[HSE06 hybrid DFT] β-Ga₂O₃, substitutional As on the O site (As_O), As relaxed away from the threefold O site next to two tetrahedrally coordinated Ga atoms, charge state -1: on-site force constant of As (softest direction) = 12.4 eV/Å², on-site force constant of As (intermediate direction) = 19.7 eV/Å², on-site force constant of As (stiffest direction) = 26.9 eV/Å²
[DFT (PBEsol)] cubic AlP, substitutional As on the Al site (As_Al), electrically neutral (remark: from a small supercell, whose images affect the defect strongly): on-site force constant of As (in any direction) = 9.0 eV/Å²
[HSE06 hybrid DFT] beta-Si₃N₄, As interstitial (Asᵢ), charge state +2, 1 unpaired electron (remark: rough, as an atom is too loosely held to be harmonic): on-site force constant of As (softest direction) = 1.9 eV/Å², on-site force constant of As (intermediate direction) = 7.0 eV/Å², on-site force constant of As (stiffest direction) = 7.0 eV/Å²
[r2SCAN meta-GGA] diamond-cubic Ge, As substitutional (As_Ge), in the q = +1 charge state: on-site force constant of As (in any direction) = 10.5 eV/Å²